formula, symmetry, case, observed, functional, remark, electron affinity [eV]
InGaAsBi (11-20), "R3m, no. 160", 11.0 Å film, -, PBEsol+D3(BJ), -, 4.08
GaAs (1 1 0), -, 8.0 Å film, "electron affinity = 4.07 eV (single crystal, (110) face, photoelectric threshold minus gap)", WC, -, 4.00
1T-PtSe2, P-3m1, "sheet, 1 layer", -, rev-vdW-DF2, -, 4.58
LiF (1 1 0), -, 9.9 Å film, "LiF (Fm-3m): electron affinity = 1 eV (nanostructure, 15 nm nanocrystalline film on Si(001), not epitaxial, (e)", DFT (r2SCAN), -, 0.61
MoSSe, "P6_3mc, no. 186", "freestanding sheet, 3 layers", -, DFT (LDA), doubtful, 5.77
ordered GeS0.5Se0.5, "Pmc2_1, no. 26", "freestanding sheet, 1 layer", -, LAK, -, 3.04
PdPtF6, R-3, "(11-20) surface, 7.9 Å film", -, DFT-PBE, -, 7.68
Ga2Se3, -, "thin film exposing the (010) face, about 12 Å thick", -, PBE0@PBE, -, 3.58
BN, "Fmm2, no. 42", "freestanding sheet, 4 layers", "BN (cubic, F-43m): electron affinity = -0.3 eV", r2SCAN+rVV10, -, 1.72
sinoite (Si2N2O), -, "(0 1 0)-oriented surface, 8.3 Å film", -, HSE06@PBE, -, 3.08
GaInO3 (11-20), "R3c, no. 161", 5.3 Å film, -, DFT-PBEsol, -, 5.37
LiAlO2, P41212, "(001) surface, 4.7 Å film", -, HSE06@PBE, -, 2.24